Computed values

r²SCAN+rVV10 predicts that Mn at the coincidence interface of Cu(111) with two sheets of 2H-MoS2 (one solute atom per 1.04 nm², with MoS2 strained -0.2% and -0.2% to fit a 19:12 surface-cell match at 6.6° rotation) (remark: not checked against measurements; an idealized interface, with no sites tried inside the MoS2) has a solute free-surface segregation energy, Cu fracture surface vs bulk Cu substitutional site (negative if favourable) of -0.14 eV. r2SCAN gives Zr at the Cu(111)/Ti(0001) coincidence interface (A = 0.66 nm² per solute, coincidence lattice of 4:3 surface meshes, azimuthal rotation 30°, Ti strained by -0.6% and -0.6%) (remark: not checked against measurements; an idealized interface, with no sites tried inside the Ti; the conductor would break within itself first) a solute segregation energy from a bulk Cu substitutional site to the Ti fracture surface (negative = favourable) of 0.35 eV. r2SCAN predicts that Ir at the Cu(111)/Ru(0001) coincidence interface (A = 0.72 nm² per solute, coincidence lattice of 13:12 surface meshes, azimuthal rotation 16.1°, Ru strained by -2.7% and -2.7%) (remark: not checked against measurements; an idealized interface, with no sites tried inside the Ru; the conductor would break within itself first) has a solute free-surface segregation energy, Cu fracture surface vs bulk Cu substitutional site (negative if favourable) of 0.15 eV. r2SCAN predicts that Br at the Σ3 (111)[1-10] symmetric tilt grain boundary in fcc Cu (one solute atom per 0.66 nm²) (remark: not checked against measurements) has a FS segregation energy with the solute staying at the site exposed by cleavage, substitutional site in bulk Cu as zero (negative = bound) of -3.54 eV.